First-principles data

* BN (Fmm2), -1.5% biaxial strain in the (010) plane: rev-vdW-DF2 longest center-to-vertex distance in the B coordination polyhedron 1.428 angstrom, out-of-plane strain normal to (010) -0.133 %